{"formula": "amorphous InGaZnO4 (cooled at 3 K/ps)", "case": "O atom (bonded to 2 In and 2 Ga at 1.92 to 2.25 Å), defect-free, quenched sample 1", "xc": "r2SCAN", "remark": "such values missed their lab check; a learned potential made the glass", "quadrupole coupling C_Q of ¹⁷O [MHz]": -1.63, "field-gradient asymmetry η": 0.18}
{"formula": "alpha-quartz silicon dioxide", "case": "boron–arsenic complex (B(Si)–As(Si)), charge 0, C1 symmetry, local vibrational mode: the highest of 3, in a phonon gap", "xc": "r2SCAN", "remark": "its lab check passed, but had no case like this; the structure may be metastable in r2SCAN", "isotope shift of the harmonic wavenumber (¹⁰B in place of ¹¹B at the defect's B) [cm-1]": 13.7, "isotope shift of the harmonic wavenumber (¹⁸O in place of ¹⁶O at an O 1.73 Å from the defect's B) [cm-1]": -3.1}